When an O atom (bonded to 2 In and 1 Ga; 3.99 Å from the defect) at an O vacancy holding one H (charge +1; as H on metal; the missing O was bonded to 4 In; nearest metals In at 2.2 Å, In at 2.2 Å, In at 2.5 Å, In at 2.6 Å and Ga at 3.6 Å) in amorphous In-Ga mixed oxide with a molar In-to-Ga ratio of 2:1 is calculated with LAK on r2SCAN geometries (remark: such values missed their lab check; a learned potential made the glass), the oxygen-17 quadrupolar coupling C_Q is 5.36 MHz.
When a Cr atom (in C5CrO5; bonded to 5 C, and to O of the surface) of the adsorbed product of the step Cr(CO)6 → Cr(CO)5* + CO on hydroxylated α-Al2O3(0001), with 15.3 bridging OH per nm² (coverage 0.73 per nm²) is calculated with r2SCAN ΔSCF on r2SCAN+rVV10 geometries (remark: its lab check passed, but had no case like this; its calibration, in a metal, may not carry over; the product may have lower forms; less sure for a transition metal in a compound), the E_B(Cr 2p3/2) (adsorbate-free surface E_vac = 0, calibrated to one experimental line) is 579.60 eV.
When adsorbed N2H4 on Mo(321) with preadsorbed NH at 12.6 per nm² (in-plane cell area 1.11 nm²) is calculated with rev-vdW-DF2 (remark: this method missed its lab check on clean surfaces), the E_ad (negative = bound) is -1.12 eV and the ΔE_ads relative to the clean surface (positive = weaker adsorption) is 0.76 eV.
We ran ωB97X-D3(BJ) on the RC for the gas-phase protolysis CoCl2 + (CH3)3CNH2 → Co((CH3)3CNH)Cl + HCl (quartet electronic state) and found that its Co-Cl bond length (bond that breaks during the reaction) is 2.18 Å, its Co–Cl Mayer BO (bond cleaved in the reaction) is 0.90, its H-N bond length (bond that breaks during the reaction) is 1.02 Å, its H–N Mayer BO (bond cleaved in the reaction) is 0.95, its Co–N separation for the bond created by the reaction is 2.07 Å and its Mayer bond order for the cobalt–nitrogen bond established in the course of the reaction is 0.45.
When the reaction Ga* + F* + HCOOH(g) → Ga(HCOO)* + HF(g) at a top Ga atom (originally bonded to 5 F) on GaF3 in amorphous form (surface area of 1.39 nm² per cell) is calculated with RPBE//r2SCAN+rVV10 (remark: not checked against measurements; one site of one small amorphous model), the reaction energy ΔE for taking up the ligand is 0.19 eV.
When Zn on Hf's site near the interface of amorphous HfO2 on amorphous InGaZnO4 (5.5 Å into the amorphous HfO2 from interface 2, at a site bonded to 7 O) is calculated with HSE06 hybrid DFT (remark: one site in one model), the total spin moment in charge state -1 is 1 μ_B, the length of the shortest bond formed by the Zn atom, with O, charge state -1 is 1.913 Å, the intrinsic atomic orbital charge, Zn atom, q = -1 is 1.54 e and the largest Hirshfeld atomic magnetic moment, on O, in charge state -1 is 0.44 μ_B.
We ran RPBE//r2SCAN+rVV10 on the reaction O-H* + Cr(acac)3 → O-Cr(acac)2* + Hacac (first ligand exchange) on hydroxylated α-cristobalite SiO2(101) with 4.9 single silanols per nm² (A = 1.63 nm² per surface cell) (remark: not checked against measurements; a structure isn't fully relaxed) and found that its energy of adsorption before reaction, with negative values for bound states is 0.22 eV, its reaction energy after desorption of the gaseous product, relative to the separated reactants is 0.86 eV, its reaction energy ΔE, separated reactants → separated products, at the most favorable site found is 0.69 eV and its reaction energy to the adsorbed product state, referenced to the separated reactants, before desorption is 0.87 eV.
When F(i) migration in NbB2 (P6/mmm, No. 191) (F adjacent to 2 B at the highest saddle for diffusion parallel to the (001) plane) is calculated with r2SCAN meta-GGA (remark: the real crystal is probably full of vacancies, unlike this ideal one), the d_min(F-B) is 1.50 Å, the separation of the fluorine atom from the closest ideal F-neighboring boron lattice site is 1.14 Å and the jump length of F is 0.97 Å.
When an ordered monolayer of the thiol C12H26S (R-SH → RS* + ½ H2, R = dodecyl) on bare Cu(110) surface (5.58 molecules/nm², 1 per cell) is calculated with BEEF-vdW on rev-vdW-DF2 geometries (remark: not checked against measurements), the φ (uncoated substrate) is 4.65 eV.
When gaseous Rh(CH3S)Cl2 is calculated with ωB97M-V//ωB97X-D3(BJ) (remark: the singlet is spin-contaminated, so the true gap may be twice this), the relative energy of the singlet (triplet taken as zero) is 18.6 kJ mol⁻¹.
When a Sn adatom on bare GaAs(110) (unreacted adsorbed state) is calculated with rev-vdW-DF2 (remark: the same calculation in r2SCAN+rVV10 missed its lab check; the program warned about an electronic state), the energy required to remove the adatom from the surface to vacuum as a free atom is 2.68 eV.
When a periodic (001) heterostructure of alternating BaTiO3 and BaSnO3 perovskite layers (1 and 1 cation planes in turn, stress-free, space group Amm2, pseudocubic axes a ≤ b) is calculated with DFT-LDA (remark: not checked against measurements), the cell length a is 4.042 Å, the lattice parameter b is 4.042 Å, the length of lattice vector c is 3.989 Å, the volume per f.u. is 65.18 Å^3, the avg. ∠M–X–M (X = anion linking MX₆ octahedra) is 175.7 ° and the max. cell-angle deviation from 90° is 0.2 °.
We ran DFT (PBEsol) on Ge/Ce co-substituted Hf0.5Zr0.5O2 (monoclinic, P21/c) with cation fractions of 3.12% and 3.12%, respectively (relaxed lattice parameters and positions (zero stress), one Hf15Zr15GeCeO64 SQS, no configurational averaging) (remark: not checked against measurements) and found that its energy relative to the polar orthorhombic Pca2_1 phase is -45.9 meV per formula unit.
We ran HSE06 hybrid DFT on As on Al's site near the interface of Al2O3 on cation-terminated In0.5Ga0.5As(001) (5.8 Å into the amorphous Al2O3 from interface 1, the upper cation-terminated (001) face of In0.5Ga0.5As against Al2O3, at a site bonded to 5 O) (remark: one site in one model; shallow levels aren't counted; includes a wider rearrangement of the stack) and found that its thermodynamically stable charge state for all Fermi levels in the In0.5Ga0.5As gap is 0.00 e.
We ran LAK on r2SCAN geometries on an O atom (bonded to 4 Zn at 1.95 to 2.03 Å) in amorphous Ga-Zn mixed oxide with a molar Ga-to-Zn ratio of 1:2 (defect-free, melt-quenched sample 6) (remark: such values missed their lab check; a learned potential made the glass) and found that its oxygen-17 quadrupolar coupling C_Q is -1.44 MHz.
We ran optB86b-vdW on r2SCAN geometries on an Ag-on-Pd substitution in Pd2Si (P-62m, No. 189) (most stable of the symmetry-inequivalent sites) (remark: not checked against measurements) and found that its defect formation energy of dissolved Ag, chemical potentials fixed by bulk Ag and bulk Pd is 0.96 eV.